| Crystal | Space group | Case | Method | Remark | Saddle-point energy relative to the initial state [eV] |
|---|---|---|---|---|---|
| Ru | P63/mmc | jump of one solute Ag atom into a neighboring Ru vacancy, 2.64 Å jump with fractional vector 0.33, 0.67, 0.5 | r²SCAN | not checked against measurements | 1.38 |